Calculated properties

Q: What does PBE give for BaSb2 (P21/m, monoclinic) (uniaxial strain ∥ [010]: -1.5%)?
A: The d_max from Ba to its first coordination shell is 4.583 Å and the mean lateral strain ε_lat is 0.507 %.